According to r2SCAN+rVV10, Y₄Co₄Ga in C2/m has a volume of 18.7 Å³ per atom.